r2SCAN predicts that the (3-2-12) face of La7BiP3S3 in R3, rhombohedral has a surface energy of 0.61 J/m².

r2SCAN gives the (10-11) face of YAs in P-6m2, hexagonal a surface energy of 1.06 J/m².

r2SCAN predicts that the (110) surface of AgBe2AlTe4 in I-42m has a surface energy of 0.35 J/m².

r2SCAN predicts that the (110) surface of SmAcBe2O5 in P21/c has a surface energy of 1.26 J/m².

r2SCAN predicts that the (100) face of NaCdAs in Pbca, orthorhombic has a surface energy of 0.54 J/m².

r²SCAN+rVV10 predicts that the (2-1-12) face of LiAlP2S6 in P-31c, trigonal has a surface energy of 0.50 J/m².

r2SCAN gives the (201) surface of IrSbTe in P213 a surface energy of 1.30 J/m².

r2SCAN gives the (331) surface of Ta2Ru4ZnSn in Fd-3m a surface energy of 2.71 J/m².

r²SCAN+rVV10 predicts that the (112) face of Li4CuAgSb2 in I-42d, tetragonal (remark: may be polar) has a surface energy of 0.66 J/m².

r2SCAN gives the (211) face of half-Heusler LiCaP a surface energy of 0.88 J/m².

r2SCAN predicts that the (010) surface of CeHf7O16 in P1 has a surface energy of 1.30 J/m².

r²SCAN+rVV10 predicts that the (010) face of MgPdO3 in P21/c, monoclinic has a surface energy of 1.90 J/m².

r2SCAN predicts that the (-111) face of Tl2MgNiAl4F18 in P-1, triclinic has a surface energy of 0.82 J/m².

r2SCAN gives the (-111) surface of Mg2AsI6Br in P-1 a surface energy of 0.08 J/m².

r2SCAN predicts that the (0001) face of Ba4CoOs2O12 in R-3m, rhombohedral has a surface energy of 0.47 J/m².

r²SCAN+rVV10 gives the (100) face of TeSeO4 in P42/m, tetragonal (remark: perhaps lowered by a distortion) a surface energy of 0.49 J/m².

r2SCAN gives the (1-10) face of HgCd3Sb3As2P3 in P1, triclinic a surface energy of 0.46 J/m².

r²SCAN+rVV10 gives the (100) face of Be2NOF5 in P212121, orthorhombic a surface energy of 0.25 J/m².

r2SCAN gives the (10-12) surface of HgAs2O6 in P-31m a surface energy of 0.64 J/m².

r2SCAN predicts that the (30-1) face of LiCo3Ni4Si14 in C2/m, monoclinic (spin polarisation off) has a surface energy of 1.42 J/m².

PBEsol predicts that the (001) face of TiVTc4 in P4/mmm, tetragonal has a surface energy of 3.25 J/m².

r²SCAN+rVV10 predicts that the (104) face of ZnSb2 in P41212, tetragonal (remark: perhaps lowered by a distortion) has a surface energy of 0.58 J/m².

r2SCAN predicts that the (20-21) surface of CoSn in P6/mmm has a surface energy of 1.18 J/m².

r²SCAN+rVV10 predicts that the (001) face of CsK8Br in I4/mmm, tetragonal (alternate slab termination) has a surface energy of 0.15 J/m².

r2SCAN gives the (210) face of Mg2NiGa in F-43m, cubic (spin polarisation off) a surface energy of 0.71 J/m².

r²SCAN+rVV10 predicts that the (211) face of Zr3Ag in Pm-3m, cubic has a surface energy of 1.97 J/m².

r2SCAN gives the (103) surface of ZrCuSiAs-type LaZnAsO in P4/nmm (remark: may be polar) a surface energy of 0.88 J/m².

r2SCAN gives the (10-17) surface of Li12Ca2La2Te3 in R-3m a surface energy of 0.45 J/m².

r²SCAN+rVV10 gives the (0001) face of W2Se7 in P3, trigonal (remark: perhaps lowered by a distortion) a surface energy of 0.16 J/m².

r2SCAN gives the (110) face of Sr2LaTa3O11 in Pn-3, cubic a surface energy of 0.92 J/m².

r2SCAN gives the (010) surface of La4Ni3O10 in Cmce a surface energy of 1.00 J/m².

r2SCAN predicts that the (01-15) surface of BaNiO3 in R-3m (no spin) (remark: may be polar) has a surface energy of 1.23 J/m².